First-principles data

Formula  System  Theory  Remark  Ga 1s BE shift (initial state only) vs. mean Ga BE of the defect-free film [eV]  ΔEB(Ga 1s, initial state) with respect to the same site in the defect-free cell [eV]
amorphous phase of InGaZnO4 (270 K/ps quench)  Ga atom (bonded to 5 O; 3.77 Å from the defect) at an O vacancy holding two H (charge 0; as two H on metals; the missing O was bonded to 3 Zn; nearest metals Zn at 1.6 Å, Zn at 2.1 Å, Zn at 2.3 Å, Zn at 3.1 Å and In at 3.7 Å)  r2SCAN  not checked against measurements; a learned potential made the glass; with the core hole its sign may differ  0.14  -0.04